formula & case & theory & result \\
\hline
an isolated pair of neutral Si and I atoms & lowest electronic state found, spin-unrestricted & scalar-relativistic r2SCAN & expectation value of the S² operator with the atoms 0.25 Å apart 0.75; expectation value of the S² operator with the atoms 0.3 Å apart 0.75; expectation value of the S² operator with the atoms 0.35 Å apart 0.75; expectation value of the S² operator with the atoms 0.4 Å apart 0.85; expectation value of the S² operator with the atoms 0.45 Å apart 3.76; expectation value of the S² operator with the atoms 0.5 Å apart 3.76 \\
single gas-phase pair of neutral Rh and Bi atoms & spin-polarized (unrestricted), lowest state found & scalar-relativistic r2SCAN & expectation value of the S² operator with the atoms 1.5 Å apart 2.01; expectation value of the S² operator with the atoms 1.6 Å apart 0.00; expectation value of the S² operator with the atoms 1.8 Å apart 0.00; expectation value of the S² operator with the atoms 2 Å apart 0.00; expectation value of the S² operator with the atoms 2.2 Å apart 0.00; expectation value of the S² operator with the atoms 2.4 Å apart 6.01 \\
single gas-phase pair of neutral Os and Bi atoms & spin-polarized (unrestricted), lowest state found & scalar-relativistic r2SCAN & expectation value of the S² operator with the atoms 0.45 Å apart 1.75; expectation value of the S² operator with the atoms 0.5 Å apart 0.75; expectation value of the S² operator with the atoms 0.6 Å apart 0.75; expectation value of the S² operator with the atoms 0.7 Å apart 0.76; expectation value of the S² operator with the atoms 0.8 Å apart 0.76; expectation value of the S² operator with the atoms 0.9 Å apart 0.76 \\
an isolated pair of neutral B and Au atoms & lowest electronic state found, spin-unrestricted & scalar-relativistic r2SCAN & expectation value of the S² operator with the atoms 0.2 Å apart 2.01; expectation value of the S² operator with the atoms 0.25 Å apart 2.01; expectation value of the S² operator with the atoms 0.3 Å apart 2.01; expectation value of the S² operator with the atoms 0.35 Å apart 2.02; expectation value of the S² operator with the atoms 0.4 Å apart 2.02; expectation value of the S² operator with the atoms 0.45 Å apart 2.02 \\
an isolated pair of neutral Se and Mo atoms & lowest electronic state found, spin-unrestricted & scalar-relativistic r2SCAN & expectation value of the S² operator with the atoms 2.2 Å apart 6.18 \\
an isolated pair of neutral Si and Mn atoms & lowest electronic state found, spin-unrestricted & scalar-relativistic r2SCAN & expectation value of the S² operator with the atoms 0.15 Å apart 0.76; expectation value of the S² operator with the atoms 0.2 Å apart 0.77; expectation value of the S² operator with the atoms 0.25 Å apart 0.77; expectation value of the S² operator with the atoms 0.3 Å apart 0.75; expectation value of the S² operator with the atoms 0.35 Å apart 0.75; expectation value of the S² operator with the atoms 0.4 Å apart 0.75 \\
an isolated pair of neutral Al and I atoms & lowest electronic state found, spin-unrestricted & scalar-relativistic r2SCAN & expectation value of the S² operator with the atoms 2 Å apart 0.00; expectation value of the S² operator with the atoms 2.2 Å apart 0.00 \\
single gas-phase pair of neutral I and Hf atoms & spin-polarized (unrestricted), lowest state found & scalar-relativistic r2SCAN & expectation value of the S² operator with the atoms 0.9 Å apart 0.75; expectation value of the S² operator with the atoms 1 Å apart 0.75; expectation value of the S² operator with the atoms 1.1 Å apart 0.75; expectation value of the S² operator with the atoms 1.2 Å apart 0.78; expectation value of the S² operator with the atoms 1.3 Å apart 0.80; expectation value of the S² operator with the atoms 1.4 Å apart 3.77 \\
single gas-phase pair of neutral C and K atoms & spin-polarized (unrestricted), lowest state found & scalar-relativistic r2SCAN & expectation value of the S² operator with the atoms 0.8 Å apart 0.75; expectation value of the S² operator with the atoms 0.9 Å apart 0.75; expectation value of the S² operator with the atoms 1 Å apart 0.76; expectation value of the S² operator with the atoms 1.1 Å apart 0.76; expectation value of the S² operator with the atoms 1.2 Å apart 0.76; expectation value of the S² operator with the atoms 1.3 Å apart 0.76 \\
single gas-phase pair of neutral Ca and Cr atoms & spin-polarized (unrestricted), lowest state found & scalar-relativistic r2SCAN & expectation value of the S² operator with the atoms 1.8 Å apart 6.24; expectation value of the S² operator with the atoms 2 Å apart 6.53; expectation value of the S² operator with the atoms 2.2 Å apart 12.05; expectation value of the S² operator with the atoms 2.4 Å apart 12.04; expectation value of the S² operator with the atoms 2.6 Å apart 12.03 \\
single gas-phase pair of neutral Nb and Lu atoms & spin-polarized (unrestricted), lowest state found & scalar-relativistic r2SCAN & expectation value of the S² operator with the atoms 0.8 Å apart 0.00; expectation value of the S² operator with the atoms 0.9 Å apart 2.01; expectation value of the S² operator with the atoms 1 Å apart 2.01; expectation value of the S² operator with the atoms 1.1 Å apart 2.01; expectation value of the S² operator with the atoms 1.2 Å apart 2.01; expectation value of the S² operator with the atoms 1.3 Å apart 2.01 \\
an isolated pair of neutral Cl and Ir atoms & lowest electronic state found, spin-unrestricted & scalar-relativistic r2SCAN & expectation value of the S² operator with the atoms 1.3 Å apart 2.01; expectation value of the S² operator with the atoms 1.4 Å apart 2.02; expectation value of the S² operator with the atoms 1.5 Å apart 2.02; expectation value of the S² operator with the atoms 1.6 Å apart 2.02; expectation value of the S² operator with the atoms 1.8 Å apart 2.03; expectation value of the S² operator with the atoms 2 Å apart 2.01 \\
single gas-phase pair of neutral Cd and Cs atoms & spin-polarized (unrestricted), lowest state found & scalar-relativistic r2SCAN & expectation value of the S² operator with the atoms 1.4 Å apart 0.76; expectation value of the S² operator with the atoms 1.5 Å apart 0.76; expectation value of the S² operator with the atoms 1.6 Å apart 0.76; expectation value of the S² operator with the atoms 1.8 Å apart 0.76; expectation value of the S² operator with the atoms 2 Å apart 0.76; expectation value of the S² operator with the atoms 2.2 Å apart 0.76 \\
single gas-phase pair of neutral Kr and Rb atoms & spin-polarized (unrestricted), lowest state found & scalar-relativistic r2SCAN & expectation value of the S² operator with the atoms 3.5 Å apart 0.75; expectation value of the S² operator with the atoms 3.75 Å apart 0.75 \\
single gas-phase pair of neutral Ru and Cs atoms & spin-polarized (unrestricted), lowest state found & scalar-relativistic r2SCAN & expectation value of the S² operator with the atoms 2.4 Å apart 3.77 \\
single gas-phase pair of neutral Ca and W atoms & spin-polarized (unrestricted), lowest state found & scalar-relativistic r2SCAN & expectation value of the S² operator with the atoms 0.3 Å apart 0.00; expectation value of the S² operator with the atoms 0.35 Å apart 0.00; expectation value of the S² operator with the atoms 0.4 Å apart 0.00; expectation value of the S² operator with the atoms 0.45 Å apart 0.00; expectation value of the S² operator with the atoms 0.5 Å apart 0.00; expectation value of the S² operator with the atoms 0.6 Å apart 0.00 \\
single gas-phase pair of neutral Te and Cs atoms & spin-polarized (unrestricted), lowest state found & scalar-relativistic r2SCAN & expectation value of the S² operator with the atoms 0.8 Å apart 8.75; expectation value of the S² operator with the atoms 0.9 Å apart 1.79; expectation value of the S² operator with the atoms 1 Å apart 0.75; expectation value of the S² operator with the atoms 1.1 Å apart 0.75; expectation value of the S² operator with the atoms 1.2 Å apart 0.75; expectation value of the S² operator with the atoms 1.3 Å apart 0.75 \\
an isolated pair of neutral I and Lu atoms & lowest electronic state found, spin-unrestricted & scalar-relativistic r2SCAN & expectation value of the S² operator with the atoms 0.9 Å apart 0.00; expectation value of the S² operator with the atoms 1 Å apart 2.00; expectation value of the S² operator with the atoms 1.1 Å apart 2.01; expectation value of the S² operator with the atoms 1.2 Å apart 1.01; expectation value of the S² operator with the atoms 1.3 Å apart 1.01; expectation value of the S² operator with the atoms 1.4 Å apart 2.26 \\
single gas-phase pair of neutral Ne and Nb atoms & spin-polarized (unrestricted), lowest state found & scalar-relativistic r2SCAN & expectation value of the S² operator with the atoms 0.2 Å apart 0.75; expectation value of the S² operator with the atoms 0.25 Å apart 0.75; expectation value of the S² operator with the atoms 0.3 Å apart 0.75; expectation value of the S² operator with the atoms 0.35 Å apart 0.75; expectation value of the S² operator with the atoms 0.4 Å apart 0.75; expectation value of the S² operator with the atoms 0.45 Å apart 0.75 \\
single gas-phase pair of neutral Li and S atoms & spin-polarized (unrestricted), lowest state found & scalar-relativistic r2SCAN & expectation value of the S² operator with the atoms 0.05 Å apart 0.75; expectation value of the S² operator with the atoms 0.07 Å apart 0.75; expectation value of the S² operator with the atoms 0.1 Å apart 0.75; expectation value of the S² operator with the atoms 0.125 Å apart 0.75; expectation value of the S² operator with the atoms 0.15 Å apart 0.75; expectation value of the S² operator with the atoms 0.2 Å apart 0.75 \\
single gas-phase pair of neutral Tc and Os atoms & spin-polarized (unrestricted), lowest state found & scalar-relativistic r2SCAN & expectation value of the S² operator with the atoms 0.35 Å apart 1.76; expectation value of the S² operator with the atoms 0.4 Å apart 3.77; expectation value of the S² operator with the atoms 0.45 Å apart 8.75; expectation value of the S² operator with the atoms 0.5 Å apart 8.75; expectation value of the S² operator with the atoms 0.6 Å apart 8.75; expectation value of the S² operator with the atoms 0.7 Å apart 8.75 \\
single gas-phase pair of neutral As and Cd atoms & spin-polarized (unrestricted), lowest state found & scalar-relativistic r2SCAN & expectation value of the S² operator with the atoms 1.3 Å apart 0.75; expectation value of the S² operator with the atoms 1.4 Å apart 0.75; expectation value of the S² operator with the atoms 1.5 Å apart 0.75; expectation value of the S² operator with the atoms 1.6 Å apart 0.76; expectation value of the S² operator with the atoms 1.8 Å apart 0.76; expectation value of the S² operator with the atoms 2 Å apart 0.76 \\
an isolated pair of neutral Pd atoms & lowest electronic state found, spin-unrestricted & scalar-relativistic r2SCAN & expectation value of the S² operator with the atoms 2.4 Å apart 2.00 \\
single gas-phase pair of neutral He and Ba atoms & spin-polarized (unrestricted), lowest state found & scalar-relativistic r2SCAN & expectation value of the S² operator with the atoms 0.1 Å apart 2.50; expectation value of the S² operator with the atoms 0.125 Å apart 0.00; expectation value of the S² operator with the atoms 0.15 Å apart 0.00; expectation value of the S² operator with the atoms 0.2 Å apart 2.00; expectation value of the S² operator with the atoms 0.25 Å apart 2.00; expectation value of the S² operator with the atoms 0.3 Å apart 2.00 \\